Calculated properties

lithium zirconium arsenide Li₂ZrAs₂ (P3̄m1)
functional: r2SCAN
Zr 4d electron count per atom (filled states): 2.8
As 4s electron count per atom (filled states): 1.6
centroid of the occupied As 4s PDOS (EF = 0): -10.81 eV
As 4p electron count per atom (filled states): 4.3
centroid of the occupied As 4p PDOS (EF = 0): -2.71 eV

Cs₂Fe(SO₄)₂·6H₂O (P2₁/c)
functional: r²SCAN+U
S 3p electron count per atom (filled states): 1.2
centre of gravity of the occupied S 3p states with respect to the top of the valence band: -7.48 eV
O 2p electron count per atom (filled states): 5.0
centre of gravity of the occupied O 2p states with respect to the top of the valence band: -4.90 eV

Sr2Ga3Al (Fmmm)
functional: r2SCAN
Ga 4s electron count per atom (filled states): 1.1
centroid of the occupied Ga 4s PDOS (EF = 0): -6.45 eV
Ga 4p electron count per atom (filled states): 2.6
centroid of the occupied Ga 4p PDOS (EF = 0): -2.01 eV
Al 3p electron count per atom (filled states): 2.5
centroid of the occupied Al 3p PDOS (EF = 0): -2.04 eV

rubidium mercury plutonium telluride RbHgPuTe₃ (P2₁/m)
functional: r²SCAN+rVV10
Rb 4p electron count per atom (filled states): 6.0
centre of gravity of the occupied Rb 4p states with respect to the top of the valence band: -11.63 eV
Hg 5d electron count per atom (filled states): 9.9
centre of gravity of the occupied Hg 5d states with respect to the top of the valence band: -7.55 eV
Pu 6d electron count per atom (filled states): 2.2
Pu 5f electron count per atom (filled states): 5.4

intermetallic VRhAu (Cmcm)
functional: r2SCAN
V 3d electron count per atom (filled states): 3.9
centroid of the occupied V 3d PDOS (EF = 0): -2.07 eV
Rh 4d electron count per atom (filled states): 8.3
centroid of the occupied Rh 4d PDOS (EF = 0): -2.99 eV
Au 5d electron count per atom (filled states): 9.7
centroid of the occupied Au 5d PDOS (EF = 0): -4.55 eV

potassium yttrium bismuth oxide K₃Y₂BiO₆ (C2/m)
functional: r2SCAN
Bi 6p electron count per atom (filled states): 1.4
centre of gravity of the occupied Bi 6p states with respect to the top of the valence band: -3.48 eV
O 2p electron count per atom (filled states): 5.1
centre of gravity of the occupied O 2p states with respect to the top of the valence band: -1.96 eV

Y2Ir4CuP3 (P-4m2)
functional: r2SCAN
Y 4d electron count per atom (filled states): 2.2
centroid of the occupied Y 4d PDOS (EF = 0): -3.41 eV
Ir 5d electron count per atom (filled states): 8.0
centroid of the occupied Ir 5d PDOS (EF = 0): -3.84 eV
Cu 3d electron count per atom (filled states): 9.6
centroid of the occupied Cu 3d PDOS (EF = 0): -3.54 eV

ruthenium silver antimonide RuAgSb₆ (C2/m)
functional: r²SCAN+rVV10
Ru 4d electron count per atom (filled states): 7.6
centroid of the occupied Ru 4d PDOS (EF = 0): -2.48 eV
Ag 4d electron count per atom (filled states): 9.7
centroid of the occupied Ag 4d PDOS (EF = 0): -5.77 eV
Sb 5s electron count per atom (filled states): 1.7
centroid of the occupied Sb 5s PDOS (EF = 0): -9.53 eV

ordered Hf₀.₅Zr₀.₅RhCuIn (P4̄m2)
functional: r2SCAN
Hf 5d electron count per atom (filled states): 3.0
centroid of the occupied Hf 5d PDOS (EF = 0): -2.69 eV
Zr 4d electron count per atom (filled states): 3.0
centroid of the occupied Zr 4d PDOS (EF = 0): -2.49 eV
Rh 4d electron count per atom (filled states): 8.4
centroid of the occupied Rh 4d PDOS (EF = 0): -2.60 eV

intermetallic Sr₂MgAg₂ (C2/c)
functional: r2SCAN
Ag 4d electron count per atom (filled states): 9.9
centroid of the occupied Ag 4d PDOS (EF = 0): -5.05 eV

sodium bismuth vanadium oxide NaBi₃V₂O₁₀ (P1)
functional: r2SCAN
O 2p electron count per atom (filled states): 4.9
centre of gravity of the occupied O 2p states with respect to the top of the valence band: -2.46 eV

intermetallic TiIrAu (Cmcm)
functional: r2SCAN
Ti 3d electron count per atom (filled states): 2.8
centroid of the occupied Ti 3d PDOS (EF = 0): -2.51 eV
Ir 5d electron count per atom (filled states): 8.0
centroid of the occupied Ir 5d PDOS (EF = 0): -3.20 eV
Au 5d electron count per atom (filled states): 9.7
centroid of the occupied Au 5d PDOS (EF = 0): -4.96 eV

tantalum molybdenum boride Ta₃Mo₃B₄ (Amm2)
functional: r2SCAN
Ta 5d electron count per atom (filled states): 3.8
centroid of the occupied Ta 5d PDOS (EF = 0): -3.63 eV
Mo 4d electron count per atom (filled states): 5.1
centroid of the occupied Mo 4d PDOS (EF = 0): -3.31 eV
B 2p electron count per atom (filled states): 2.6
centroid of the occupied B 2p PDOS (EF = 0): -4.38 eV

LaTa4N6 (Cmcm)
functional: r2SCAN
La 5d electron count per atom (filled states): 1.4
centroid of the occupied La 5d PDOS (EF = 0): -4.71 eV
La 4f electron count per atom (filled states): 0.3
centroid of the occupied La 4f PDOS (EF = 0): -3.17 eV
Ta 5d electron count per atom (filled states): 3.1
centroid of the occupied Ta 5d PDOS (EF = 0): -4.63 eV

barium chromium titanium oxide Ba₃CrTi₂O₉ (C2/m)
functional: r²SCAN+U
Ba 5p electron count per atom (filled states): 5.9
centre of gravity of the occupied Ba 5p states with respect to the top of the valence band: -10.14 eV
Cr 3d electron count per atom (filled states): 4.0
centre of gravity of the occupied Cr 3d states with respect to the top of the valence band: -2.95 eV
Ti 3d electron count per atom (filled states): 2.0
centre of gravity of the occupied Ti 3d states with respect to the top of the valence band: -3.17 eV

LaYPdAu (Amm2)
functional: r2SCAN
La 5d electron count per atom (filled states): 2.2
centroid of the occupied La 5d PDOS (EF = 0): -2.40 eV
La 4f electron count per atom (filled states): 0.2
centroid of the occupied La 4f PDOS (EF = 0): -2.29 eV
Y 4d electron count per atom (filled states): 1.9
centroid of the occupied Y 4d PDOS (EF = 0): -2.09 eV